Calculated properties

Within r2SCAN+rVV10, amorphous Zr33Hf27Y21Ti19 oxide (remark: a learned potential made the glass; this method failed its lab check; its conductivities tend to be low) is found to have a kAF (T = 100 K) of 0.434 W/(m K), a kAF (T = 150 K) of 0.619 W/(m K), a kAF (T = 200 K) of 0.756 W/(m K), a kAF (T = 250 K) of 0.853 W/(m K), a kAF (T = 400 K) of 1.01 W/(m K) and a kAF (T = 500 K) of 1.05 W/(m K).
Hf0.52Sc0.48O0.7N0.7 glass was studied in r2SCAN+rVV10 (remark: a learned potential made the glass; this method failed its lab check; its conductivities tend to be low), where its kAF (T = 100 K) equals 0.406 W/(m K), its kAF (T = 150 K) equals 0.572 W/(m K), its kAF (T = 200 K) equals 0.698 W/(m K), its kAF (T = 250 K) equals 0.788 W/(m K), its kAF (T = 400 K) equals 0.933 W/(m K) and its kAF (T = 500 K) equals 0.978 W/(m K).
Within r2SCAN+rVV10, amorphous Zr37Hf27Ti19La17 oxide (remark: a learned potential made the glass; this method failed its lab check; its conductivities tend to be low) is found to have a kAF (T = 100 K) of 0.420 W/(m K), a kAF (T = 150 K) of 0.592 W/(m K), a kAF (T = 200 K) of 0.719 W/(m K), a kAF (T = 250 K) of 0.809 W/(m K), a kAF (T = 400 K) of 0.951 W/(m K) and a kAF (T = 500 K) of 0.994 W/(m K).
Se47Ge33Sb20 glass was studied in r2SCAN+rVV10 (remark: a learned potential made the glass; this method failed its lab check; its conductivities tend to be low), where its kAF (T = 100 K) equals 0.161 W/(m K), its kAF (T = 150 K) equals 0.171 W/(m K), its kAF (T = 200 K) equals 0.175 W/(m K), its kAF (T = 250 K) equals 0.177 W/(m K), its kAF (T = 400 K) equals 0.179 W/(m K) and its kAF (T = 500 K) equals 0.180 W/(m K).
Y2O3-doped Al2O3 glass (20 mol% Y2O3) was studied in r2SCAN+rVV10 (remark: a learned potential made the glass; this method failed its lab check; its conductivities tend to be low), where its kAF (T = 100 K) equals 0.498 W/(m K), its kAF (T = 150 K) equals 0.760 W/(m K), its kAF (T = 200 K) equals 0.958 W/(m K), its kAF (T = 250 K) equals 1.10 W/(m K), its kAF (T = 400 K) equals 1.35 W/(m K) and its kAF (T = 500 K) equals 1.43 W/(m K).
In2O3-GeO2-HfO2 glass (molar ratio 48.1:32.6:19.3) was studied in r2SCAN+rVV10 (remark: a learned potential made the glass; this method failed its lab check; its conductivities tend to be low), where its kAF (T = 100 K) equals 0.424 W/(m K), its kAF (T = 150 K) equals 0.551 W/(m K), its kAF (T = 200 K) equals 0.638 W/(m K), its kAF (T = 250 K) equals 0.698 W/(m K), its kAF (T = 400 K) equals 0.791 W/(m K) and its kAF (T = 500 K) equals 0.819 W/(m K).
La2O3-TiO2 glass (molar ratio 36.1:63.9) was studied in r2SCAN+rVV10 (remark: a learned potential made the glass; this method failed its lab check; its conductivities tend to be low), where its kAF (T = 600 K) equals 0.917 W/(m K).
Within r2SCAN+rVV10, amorphous Si52Al28P20 oxide (remark: a learned potential made the glass; this method failed its lab check; its conductivities tend to be low) is found to have a kAF (T = 600 K) of 1.03 W/(m K).
Se82Sb11S7 glass was studied in r2SCAN+rVV10 (remark: a learned potential made the glass; this method failed its lab check; its conductivities tend to be low), where its kAF (T = 600 K) equals 0.133 W/(m K).
SnO2-Ga2O3-Al2O3 glass (molar ratio 71:18.7:10.3) was studied in r2SCAN+rVV10 (remark: a learned potential made the glass; this method failed its lab check; its conductivities tend to be low), where its kAF (T = 600 K) equals 0.966 W/(m K).
Within r2SCAN+rVV10, Ga2O3-SnO2 glass (molar ratio 77:23) (remark: a learned potential made the glass; this method failed its lab check; its conductivities tend to be low) is found to have a kAF (T = 600 K) of 1.03 W/(m K).
Within r2SCAN+rVV10, SiO2-Al2O3-Y2O3 glass (molar ratio 64.9:21.6:13.5) (remark: a learned potential made the glass; this method failed its lab check; its conductivities tend to be low) is found to have a kAF (T = 600 K) of 1.01 W/(m K).
Within r2SCAN+rVV10, S62As38 glass (remark: a learned potential made the glass; this method failed its lab check; its conductivities tend to be low) is found to have a kAF (T = 100 K) of 0.156 W/(m K), a kAF (T = 150 K) of 0.174 W/(m K), a kAF (T = 200 K) of 0.183 W/(m K), a kAF (T = 250 K) of 0.189 W/(m K), a kAF (T = 400 K) of 0.196 W/(m K) and a kAF (T = 500 K) of 0.198 W/(m K).
Within r2SCAN+rVV10, ZrO2-HfO2-MgO glass (molar ratio 45:36:19) (remark: a learned potential made the glass; this method failed its lab check; its conductivities tend to be low) is found to have a kAF (T = 100 K) of 0.433 W/(m K), a kAF (T = 150 K) of 0.619 W/(m K), a kAF (T = 200 K) of 0.756 W/(m K), a kAF (T = 250 K) of 0.853 W/(m K), a kAF (T = 400 K) of 1.01 W/(m K) and a kAF (T = 500 K) of 1.05 W/(m K).
Within r2SCAN+rVV10, amorphous Si oxynitride with 77% N (remark: a learned potential made the glass; this method failed its lab check; its conductivities tend to be low) is found to have a kAF (T = 100 K) of 0.484 W/(m K), a kAF (T = 150 K) of 0.792 W/(m K), a kAF (T = 200 K) of 1.03 W/(m K), a kAF (T = 250 K) of 1.22 W/(m K), a kAF (T = 400 K) of 1.54 W/(m K) and a kAF (T = 500 K) of 1.66 W/(m K).
Within r2SCAN+rVV10, amorphous Ge44Si22Se34 (remark: a learned potential made the glass; this method failed its lab check; its conductivities tend to be low) is found to have a kAF (T = 100 K) of 0.212 W/(m K), a kAF (T = 150 K) of 0.233 W/(m K), a kAF (T = 200 K) of 0.243 W/(m K), a kAF (T = 250 K) of 0.248 W/(m K), a kAF (T = 400 K) of 0.253 W/(m K) and a kAF (T = 500 K) of 0.255 W/(m K).